Computed values

Crystal, Space group, Method, Remark, Result
"tungsten diselenide (0001) on top of magnesium hydride (100), coincidence cell 2", -, r²SCAN+rVV10, -, work of separation W_sep 0.224 J m⁻²; shortest interfacial contact distance 2.90 Å; potential step due to the interface dipole -0.297 eV
gold(111) contact to Ga₇Te₁₀(011̄2), -, r²SCAN+rVV10 with HSE06 band edges, this method failed a lab check: a barrier's change between two metals on one substrate, n-type Schottky barrier height 0.772 eV; p-type Schottky barrier height 0.715 eV
F-43m BeSe(100) on I41/a CaWO4(001), -, r²SCAN+rVV10 with HSE06 band edges, -, hole barrier from the film into the substrate 3.60 eV; electron barrier from the substrate into the film 1.35 eV
Lu2Ti4Ga3N3, Cmcm, PBEsol, -, modulus of rigidity 101 GPa; elastic modulus (E) 246 GPa
triclinic BiIn₄Sb₃O₁₆, "P1̄, triclinic", r2SCAN, -, mass per unit volume 7.13 g/cm3; energy relative to competing phases 14 meV per atom; energy of cohesion 4.32 eV atom⁻¹
Zr3P, Pnma, PBEsol, -, formation energy -0.92 eV atom⁻¹
Th3GeO4, P4/mmm, PBEsol, -, modulus of rigidity 48 GPa; elastic modulus (E) 129 GPa
R-3m CdCl2(0001) on I41/amd TiO2(101), -, r²SCAN+rVV10, -, work of separation W_sep 0.290 J m⁻²; shortest interfacial contact distance 2.21 Å; potential step due to the interface dipole 0.238 eV
TaSi2 on CdSe(000-1), -, r2SCAN, -, interfacial energy 1.57 J m⁻²
gallium phosphide (110) on top of LuNiSb(110), -, r²SCAN+rVV10, -, work of separation W_sep 1.52 J m⁻²; shortest interfacial contact distance 2.29 Å; potential step due to the interface dipole 0.884 eV
iridium(001)/zirconia(1̄11) (baddeleyite type), -, r²SCAN+rVV10, -, interfacial separation 1.53 Å
TeO3, Pnma, r²SCAN+rVV10, -, bulk modulus K 123 GPa
Fm-3m Au(110) on P-4m2 AlGaAs2(100) [zincblende (110)], -, r²SCAN+rVV10 with HSE06 band edges, this method failed a lab check: a barrier's change between two metals on one substrate, n-type Schottky barrier height 1.12 eV; p-type Schottky barrier height 0.630 eV
lutetium oxide (110)/rhombohedral germanium telluride (112̄0) junction, -, r²SCAN+rVV10 with HSE06 band edges, -, hole barrier from the film into the substrate -3.24 eV; electron barrier from the substrate into the film 1.78 eV
"rubidium bromide (110) on top of RbO(011), coincidence cell 2", -, r²SCAN+rVV10, -, work of separation W_sep 0.230 J m⁻²; shortest interfacial contact distance 2.74 Å; potential step due to the interface dipole 0.482 eV
"Fm-3m Ac(111) on F-43m BAs(111)A, fit 2", -, r²SCAN+rVV10, -, shortest interfacial contact distance 2.67 Å; potential step due to the interface dipole -1.73 eV